First-principles data

Q: What does r2SCAN+rVV10 give for Cs4NbSbS3 (space group R3m)?
A: The G-modulus is 6 GPa and the Young's modulus is 16 GPa.